Computed values

Crystal	Symmetry	System	Method	Result
molybdenum tungsten nitride (MoW2N6)	C222, no. 21	at 1 GPa	HSE06	theoretical band gap 1.37 eV
MnAl2Te4	I-42m	+1.12% shear strain between [001] and [110]	LDA	largest spin moment on one atom 4.038 μB